First-principles data

Within N12, Au2MoRu2Ta (space group Amm2, no. 38) (remark: doubtful: the cell and its end members may not have kept one structure) is found to have a ΔE_mix vs. I4mm TaRuAu and I4mm MoRuAu of 11.90 meV atom⁻¹.